DFT results

Compound  Symmetry  System  Theory  Remark  Result
otherwise H-covered Si(001)-2×1  -  band of the rock of SiH2 bonded to Cl and Si (mixed with the motion of the slab's own bonds; one mode per cell) at the reacting site after the step SiH2Cl2(g) → SiH2Cl* + Cl* (at the two atoms of one dimer (bare Si and bare Si)), 2.4 nm² cell  PBEsol  the product may have lower forms  harmonic frequency ω 456 1/cm
α-quartz SiO2  P3221  C on Si's site next to interstitial K, charge +1, C1 symmetry, local vibrational mode: the 2nd highest of 4, in a phonon gap  r2SCAN  its lab check passed, but had no case like this; may depend on the cell's size and k-points  harmonic frequency ω 970 1/cm; harmonic frequency with ¹³C substituted for ¹²C at the defect C atom 948 1/cm